Simulation summary

Within r²SCAN, Sr4La3Te4Cl6 (R-3m) is found to have a magnetization M of 0.00 μB per atom.

Within r²SCAN, CrNbO4 (#109) is found to have a magnetization M of 0.00 μB per atom.